formula	space group	method	shear modulus of elasticity [GPa]	elastic modulus [GPa]	negative ratio of transverse to axial strain	crystal density [g/cm^3]	bulk modulus (K) [GPa]	universal anisotropy index (5G_V/GR + KV/KR − 6)	expt.
Ti₂Ni₄GaAl	P4/mmm	r2SCAN	64.4	173	0.34	7.12	183	1.5	-
Zr₆FeZn	I4/mmm	r2SCAN	42.3	111	0.32	6.79	101	0.53	-
MgZnSi₂O₆	C2/c	r2SCAN	65.9	162	0.23	3.69	89.5	0.83	-
Sr(IO3)2	P-1	r2SCAN	22.5	56.3	0.25	5.00	37.6	0.33	density 5.045 g/cm³ (288 K)
SrLaAgS3	Pnma	r2SCAN+rVV10	27.0	69.1	0.28	4.85	50.6	0.48	-
Mg3P2	Ia-3	r2SCAN	35.6	89.6	0.26	2.07	61.7	0.26	density 2.055 g/cm³
2H-VTe₂	-	r2SCAN+rVV10	16.3	42.6	0.31	6.60	30.4	2.2	-
Sr₃Pd₃Zn	Cmcm	r2SCAN	22.5	59.0	0.31	6.13	51.2	0.13	-
Mg₄P₆N₁₂Se	I4̄3m	r2SCAN	76.7	197	0.28	3.04	152	0.30	-
Ba₃Hf₂VO₉	C2/m	r2SCAN+U	107	265	0.24	7.74	166	0.02	-
BaRh₂Al₉	P6/mmm	r2SCAN	60.6	148	0.22	4.24	88.4	0.12	-
Ti₆RhSn₂	P6̄2m	r2SCAN	58.8	153	0.30	6.47	127	0.41	-